Within DFT-PBEsol, Rb₃RhH₆ (Fm-3m) is found to have a calculated lowest direct band-gap energy E_dir of 2.981 eV.
Within SCAN, Cs2PbBrI3 (Immm) (+1.6% biaxial strain in the (001) plane) is found to have a calculated lowest direct band-gap energy E_dir of 2.147 eV.
Within DFT-HSE06, HgZn₂CdTe₄ (Pm) is found to have a calculated lowest direct band-gap energy E_dir of 1.268 eV.
Within TASK, ScAgZrS4 (Imma) is found to have a calculated lowest direct band-gap energy E_dir of 1.216 eV.
Within GW (G0W0 from HSE06), Y2In2GaN5 (R-3m) is found to have a calculated lowest direct band-gap energy E_dir of 2.389 eV.
antimony tritelluride (P-1) was studied in r2SCAN+D3(BJ), where its calculated lowest direct band-gap energy E_dir equals 0.555 eV.
Na2BaP2 (I4/mmm) was studied in DFT-HSE06, where its calculated lowest direct band-gap energy E_dir equals 0.998 eV.
SnHgS₂ (R3m) was studied in DFT-HSE06, where its calculated lowest direct band-gap energy E_dir equals 1.321 eV.
In₅GaAl₂O₁₂ (P1) ((100) biaxial strain, ε = +1%) was studied in optB88-vdW, where its calculated lowest direct band-gap energy E_dir equals 2.007 eV.
LiTl₂GaF₆ (P-3m1) was studied in MS2, where its calculated lowest direct band-gap energy E_dir equals 4.781 eV.
Hf2SiGeO8 (I-4m2) was studied in DFT-r2SCAN, where its calculated lowest direct band-gap energy E_dir equals 5.687 eV.
NaGaAs (C2/m) (-3% biaxial strain in the (001) plane) was studied in DFT (LDA), where its calculated lowest direct band-gap energy E_dir equals 0.604 eV.